Simulation summary

crystal & symmetry & functional & computed band gap [eV] & lab value \\
\hline
Zn$_2$GeSe$_2$S$_2$ & Fmm2, orthorhombic & DFT-HSE06 & 3.05 & - \\
K$_2$TaNbO$_6$ & Cm, monoclinic & G0W0 with spin-orbit coupling & 3.70 & KTa0.5Nb0.5O3 (alloy): band gap 3.6 eV \\
InGa$_3$O$_6$ & R3, rhombohedral & DFT-HSE06 & 3.97 & (In0.25Ga0.75)2O3 (alloy): band gap 4.55 eV (film) \\
Cd$_2$GeSiAs$_4$ & I$\bar{4}$, tetragonal & DD-RSH-CAM with spin-orbit coupling & 1.04 & - \\